Calculated properties

Task: estimate the PBEsol result for CsRb3TeHI (space group No. 44) (+1.5% shear strain between [100] and [010]).
Answer: wavenumber of the lowest-lying optical phonon at the Brillouin zone centre (negative if imaginary) 30.48 1/cm, average high-frequency dielectric constant 3.574 and long-wavelength refractive index n∞ averaged over polarisation directions 1.891